orthorhombic C2Cl4N3P [Cmcm, #63], (010) plane strained biaxially by +1.5%, remaining dimensions unchanged by HSE06+D3 → mean distance to the nearest neighbour 1.553 Å, shortest distance from C to its first shell of neighbours 1.306 Å, longest distance from C to its first shell of neighbours 1.332 Å